First-principles data

Within PET-OMAD-S (machine-learned potential), monoclinic Ga4BNP4 (No. 8) is found to have a shear modulus (Hill average) of 63.00 GPa, a Young's modulus (Hill average) of 157.0 GPa, a Poisson's ratio (Hill average) of 0.246, a longitudinal speed of sound in a polycrystal of 6.529 km/s, a transverse speed of sound in a polycrystal of 3.790 km/s and an elastic Debye temperature of 495.0 K. tetragonal Hf3Zr3Rh4Cu2 intermetallic (No. 139) was studied in DFT (LDA), where its density of states within about 0.4 eV of the Fermi level equals 0.829 states/eV per atom. In8PAs6Sb (R3m) was studied in hybrid DFT (HSE06), where its calculated band gap equals 0.0 eV. TaWV2S8 (Pmm2) was studied in PBEsol+DMFT, where its largest lasting moment of a d shell in the paramagnet equals 0.766 μB, its largest instantaneous moment of a d shell equals 1.908 μB and its mass enhancement of the quasiparticles equals 1.480. Within PET-MAD-S 1.6 (machine-learned potential), trigonal copper scandium selenide CuScSe2 (No. 156) (remark: without LO-TO splitting) is found to have a highest zone-center phonon of 321 cm⁻¹. Rb2RuO2Cl4 (I4/mmm) (on the lattice of Cs2RuO2Cl4) was studied in DFT (PBEsol) (remark: doubtful: two programs disagree under PBEsol), where its lowest optical phonon at the zone centre (negative if imaginary) equals -112.9 cm⁻¹. Within DFT (PBEsol), tetragonal zinc tantalum nitride ZnTaN2 (No. 123) (remark: without LO-TO splitting) is found to have a highest zone-center phonon of 496 cm⁻¹. trigonal Mg3Hg3S4Se2 (No. 156) (constrained to the Cd3Hg3S4Se2 lattice) was studied in DFT (r2SCAN) (remark: without LO-TO splitting), where its highest zone-center phonon equals 357 cm⁻¹.